Computed values

MACE-MPA-0 (machine-learned potential) run on Mo3Ru (space group Fm-3m) (remark: doubtful: the cell and its end members may not have kept one structure) finished: enthalpy of mixing ΔH_mix with respect to pure Im-3m molybdenum and Im-3m ruthenium = 19.40 meV per atom